First-principles data

bare Cu(111), (2,4-dimethylpentadienyl)(ethylcyclopentadienyl)ruthenium adsorbed on a full inhibitor layer of acetylacetone (enol) (bound by Hacac → C5H7O2* + ½ H2; 2.7 per nm²), 1.48 nm² cell by transition-state theory on optB88-vdW//r2SCAN+rVV10 (remark: not checked against measurements; with estimated vibrations) -> activation energy for molecular desorption from the Arrhenius equation at 250 °C 0.70 eV, 150 °C rate constant for desorption as the intact molecule, as log10(k/s⁻¹) 10.6, 250 °C rate constant for desorption as the intact molecule, as log10(k/s⁻¹) 12.2
OH-terminated monoclinic HfO₂(-111) (2.3 terminal and 2.3 bridging OH nm⁻²), bis(ethylcyclopentadienyl)ruthenium adsorbed, A = 1.31 nm² per cell by transition-state theory on HSE06-D3(BJ)//r2SCAN+rVV10 (remark: not checked against measurements) -> activation energy for molecular desorption from the Arrhenius equation at 250 °C 1.18 eV, 150 °C rate constant for desorption as the intact molecule, as log10(k/s⁻¹) 3.7, 250 °C rate constant for desorption as the intact molecule, as log10(k/s⁻¹) 6.4, 350 °C rate constant for desorption as the intact molecule, as log10(k/s⁻¹) 8.2, 450 °C rate constant for desorption as the intact molecule, as log10(k/s⁻¹) 9.5
clean W(110), MoF6 adsorbed on a full inhibitor layer of ethanol (bound by EtOH → C2H5O* + ½ H2; 6.7 per nm²), A = 1.48 nm² per cell by transition-state theory on r2SCAN+rVV10 (remark: not checked against measurements; it binds more strongly between the inhibitors; the adsorbed precursor is ionized, so this holds only at about one per cell; with estimated vibrations) -> activation energy for molecular desorption from the Arrhenius equation at 400 °C 1.76 eV, log10 A (s⁻¹), molecular desorption, 400 °C 15.3, 250 °C rate constant for desorption as the intact molecule, as log10(k/s⁻¹) -1.7, 400 °C rate constant for desorption as the intact molecule, as log10(k/s⁻¹) 2.2, 550 °C rate constant for desorption as the intact molecule, as log10(k/s⁻¹) 4.5
clean Ru(10-10), bis(ethylcyclopentadienyl)ruthenium adsorbed, A = 0.92 nm² per cell by transition-state theory on rev-vdW-DF2//r2SCAN+rVV10 (remark: this method missed its lab check on desorption; crowded by its periodic images; its electronic state is in doubt; r2SCAN+rVV10's magnetism here may be an artefact; the adsorbed molecule has a nearly broken bond) -> activation energy for molecular desorption from the Arrhenius equation at 250 °C 3.70 eV, 150 °C rate constant for desorption as the intact molecule, as log10(k/s⁻¹) -26.3, 250 °C rate constant for desorption as the intact molecule, as log10(k/s⁻¹) -17.8, 350 °C rate constant for desorption as the intact molecule, as log10(k/s⁻¹) -12.1, 450 °C rate constant for desorption as the intact molecule, as log10(k/s⁻¹) -8.1
disordered RuO₂ on Ru(0001) with an OH density of 3.8 nm⁻² (ruthenium native-oxide model), tricarbonyl(trimethylenemethane)ruthenium adsorbed on a full inhibitor layer of acetylacetone (enol) (bound by Hacac + OH* → C5H7O2* + H2O; 2.5 per nm²), less one molecule per cell,, A = 1.57 nm² per cell by transition-state theory on optB88-vdW//r2SCAN+rVV10 (remark: not checked against measurements; its electronic state is in doubt; one patch of a glass that a learned potential made; with estimated vibrations) -> activation energy for molecular desorption from the Arrhenius equation at 250 °C 0.94 eV, 150 °C rate constant for desorption as the intact molecule, as log10(k/s⁻¹) 6.3, 250 °C rate constant for desorption as the intact molecule, as log10(k/s⁻¹) 8.5, 350 °C rate constant for desorption as the intact molecule, as log10(k/s⁻¹) 9.9
clean a-Al₂O₃ surface, tricarbonyl(trimethylenemethane)ruthenium adsorbed on a full inhibitor layer of (dimethylamino)trimethylsilane (bound by SiMe3(NMe2) → SiC4H12N* + CH3*; 0.9 per nm²), A = 1.11 nm² per cell by transition-state theory on optB88-vdW//r2SCAN+rVV10 (remark: not checked against measurements; one patch of a glass that a learned potential made; with estimated vibrations) -> activation energy for molecular desorption from the Arrhenius equation at 250 °C 0.98 eV, 150 °C rate constant for desorption as the intact molecule, as log10(k/s⁻¹) 5.8, 250 °C rate constant for desorption as the intact molecule, as log10(k/s⁻¹) 8.1, 350 °C rate constant for desorption as the intact molecule, as log10(k/s⁻¹) 9.6
bare TiN(100), MoO2Cl2 adsorbed on a full inhibitor layer of 2,2,6,6-tetramethyl-3,5-heptanedione (enol) (bound by Hthd → C11H19O2* + ½ H2; 1.7 per nm²), 1.78 nm² cell by transition-state theory on optB88-vdW//r2SCAN+rVV10 (remark: not checked against measurements; it binds more strongly between the inhibitors; its electronic state is in doubt; the adsorbed precursor is ionized, so this holds only at about one per cell; with estimated vibrations) -> activation energy for molecular desorption from the Arrhenius equation at 400 °C 1.19 eV, 250 °C rate constant for desorption as the intact molecule, as log10(k/s⁻¹) 4.9, 400 °C rate constant for desorption as the intact molecule, as log10(k/s⁻¹) 7.5, 550 °C rate constant for desorption as the intact molecule, as log10(k/s⁻¹) 9.1
wurtzite CoO(0001) with 5.7 bridging OH per nm² (a model of cobalt's native oxide), H2O adsorbed on a full inhibitor layer of 3-hexyne (bound by hexyne + H* → C6H11*; 2.8 per nm²), 1.40 nm² cell by transition-state theory on optB88-vdW//r2SCAN+rVV10 (remark: r2SCAN+rVV10 missed its lab check on layers' densities and losses; includes a rearrangement of the surface; this method nearly closes the oxide's gap) -> activation energy for molecular desorption from the Arrhenius equation at 250 °C 0.70 eV, 150 °C rate constant for desorption as the intact molecule, as log10(k/s⁻¹) 8.8, 250 °C rate constant for desorption as the intact molecule, as log10(k/s⁻¹) 10.4, 350 °C rate constant for desorption as the intact molecule, as log10(k/s⁻¹) 11.5, 450 °C rate constant for desorption as the intact molecule, as log10(k/s⁻¹) 12.2